GaIn3S2Te2 (Pm, monoclinic) by PET-OMAD-S+D3(BJ) (machine-learned potential) -> isotropic shear modulus μ (Hill approximation) 15.40 GPa, modulus of elasticity (Hill average) 40.26 GPa, highest zone-center phonon frequency of the computed cell 275.1 1/cm, mixing energy relative to Ga2TeS and In2TeS in the R3m structure 27.50 meV/atom, isotropic Poisson ratio (VRH) 0.307
BiPd4Pt4(100) surface (I4/mmm, tetragonal), 4.2 Å thick by HISS -> average DOS within approximately ±0.2 eV of the Fermi level 0.711 states/eV per atom